When BiVAs2Br2 [Pmm2] is calculated with AM05, the magnetization M is 0.00 μB per atom.

We ran PBE+U on barium manganese iron oxide (Ba2MnFeO5) [Fmmm] and found that its magnetization M is 0.09 μB per atom.

We ran HSE06 on PbRuO3 [Pm-3m] (at 2.5 GPa) and found that its magnetization M is 0.40 μB per atom.

When strontium zirconium cobalt arsenide (SrZrCo4As4) [C2/m] (AFM, alternating (110) planes) is calculated with PBEsol, the magnetization M is 0.00 μB per atom.

When gadolinium chromium antimonide (Gd3CrSb5) [P63/mcm] is calculated with PBE+U, the magnetization M is 2.06 μB per atom.

Experiment gives CoFe (CsCl type (B2), Pm-3m) a saturation moment per atom of 2.35 μB (atomically ordered). We ran optB88-vdW on the Co-Fe compound CoFe [Cmmm] and found that its magnetization M is 2.14 μB per atom.

When the Co-Ag compound CoAg [R-3m] (external pressure of 6 GPa) is calculated with PBEsol, the magnetization M is 0.86 μB per atom.

When GeCr2SiS6 [R3] is calculated with HSE06 (remark: not the ground state), the magnetization M is 0.60 μB per atom.

When the Fe-Co-Ni compound FeCo2Ni [Cmmm] (-1.5% biaxial strain parallel to (001), zero out-of-plane strain) is calculated with PBE, the magnetization M is 1.60 μB per atom.

When manganese niobium bromide (MnNbBr6) [P-31m] is calculated with PBE, the magnetization M is 0.50 μB per atom.

When sodium copper oxide (Na4CuO3) [Cc] is calculated with PBEsol0, the magnetization M is 0.12 μB per atom.

When niobium titanium vanadium oxide (Nb2TiVO8) [C2/m] is calculated with PBEsol, the magnetization M is 0.20 μB per atom.

When manganese zinc oxide (Mn5ZnO8) [F-43m] is calculated with PBEsol, the magnetization M is 0.24 μB per atom.

We ran PBE on Al3V2As3 [R32] (spins ferromagnetic) and found that its magnetization M is 0.29 μB per atom.

We ran LDA on lanthanum manganese iron oxide (La2MnFeO6) [R-3] (+2% uniaxial deformation along [0001], cell otherwise fixed) (remark: not the ground state) and found that its magnetization M is 0.10 μB per atom.

We ran PBEsol on the Fe-Co-Ni compound Fe2Co5Ni [P4/mmm] and found that its magnetization M is 1.67 μB per atom.

When Sr4VMo2O12 [P-1] is calculated with r2SCAN, the magnetization M is 0.05 μB per atom.

We ran LDA on Fe2CoPd [Pmmm] and found that its magnetization M is 1.77 μB per atom.

When an isolated sheet of vanadium tin selenide (VSnSe4) (biaxial in-plane strain ε = +0.75%) is calculated with PW91, the magnetization M is 0.15 μB per atom.

We ran HSE06 on vanadium tin sulfide (VSn2S6) [P-3m1] and found that its magnetization M is 0.11 μB per atom.

When strontium titanium molybdenum oxide (Sr2TiMoO6) [I4/m] is calculated with PBEsol, the magnetization M is 0.00 μB per atom.

We ran r2SCAN on sodium nickel dioxide (NaNiO2) [P-1] and found that its magnetization M is 0.00 μB per atom.

We ran PBEsol on scandium bismuth iron oxide (ScBi2FeO6) [R3] (+1% biaxial strain parallel to (0001), zero out-of-plane strain) and found that its magnetization M is 0.50 μB per atom.

When chromium tantalum niobium carbide (CrTaNbC3) [Amm2] (FM state) is calculated with PBE, the magnetization M is 0.37 μB per atom.